Compound & Symmetry & Method & Calculated gap between filled and empty levels [eV] \\
\hline
Cd2STe & R3m & optB88-vdW & 0.000 \\